DFT results

compound  symmetry  system  functional  result
antiperovskite Co$_3$InN  -  -  rSCAN  electronic density of states at the Fermi level N(E$_F$) 0.303 states/eV per atom; spin polarization ratio near the Fermi energy -52.57 %; largest single-site spin moment (m$_{max}$) 1.102 μB
orthorhombic TiMo  Cmmm, orthorhombic  -  DFT-PBE  electronic density of states at the Fermi level N(E$_F$) 1.207 states/eV per atom; mean carrier speed at the Fermi energy 4.364 10⁵ m/s
Sn3C  P3m1  -  TPSS  electronic density of states at the Fermi level N(E$_F$) 0.571 states/eV per atom
monoclinic ordered AgAsS$_{1.5}$Te$_{1.5}$  Cm, monoclinic  -  DFT-PBEsol  electronic density of states at the Fermi level N(E$_F$) 0.187 states/eV per atom
Mg3ScAg4  Im-3m  -  optB88-vdW  electronic density of states at the Fermi level N(E$_F$) 0.660 states/eV per atom
cubic PtNiSi  F-43m, cubic  -  PW91  electronic density of states at the Fermi level N(E$_F$) 0.567 states/eV per atom; mean carrier speed at the Fermi energy 7.096 10⁵ m/s
trigonal PbAlSiH  P3m1, trigonal  at the lattice parameters of BaAlSiH  r²SCAN+rVV10  electronic density of states at the Fermi level N(E$_F$) 0.131 states/eV per atom